- Mo6SbS8 (R-3), +3% isotropic strain within the (0001) plane: GGA-PBEsol volume 18.5 Å³/atom